- In2 Se1 Te1 (Cm, monoclinic), 2D slab, 2 layers: r2SCAN+D3(BJ) average nearest-neighbor distance 2.700 Å, thickness excluding van der Waals radii 14.48 Å, average spacing between adjacent layers 8.768 Å
- MgZnO2 (Pmn21), (100) surface, 5.0 Å film: DFT-PBE average nearest-neighbor distance 1.920 Å, slab thickness d between the centres of the outermost atoms 3.312 Å, smallest interatomic separation 1.889 Å
- Mo3 N2 W1(100) surface (Imm2, orthorhombic), 6.3 Å film: DFT-PBEsol average nearest-neighbor distance 2.061 Å, slab thickness d between the centres of the outermost atoms 4.472 Å, smallest interatomic separation 1.980 Å
- rock-salt LuBi (Fm-3m), (001) surface, 15.5 Å film: DFT-PBE average nearest-neighbor distance 3.063 Å, slab thickness d between the centres of the outermost atoms 12.79 Å, smallest interatomic separation 2.995 Å